{"formula": "orthorhombic PbBrCl", "sg": "Pnma, orthorhombic", "xc": "a photodiode's simulation (drift-diffusion, with HSE06's gap and AMSET on r²SCAN's bands)", "remark": "for evenly absorbed light, since the calculation absorbs none", "photodiode f_3dB [GHz]": 0.14, "photocurrent density at saturation [A/cm²]": 140.1}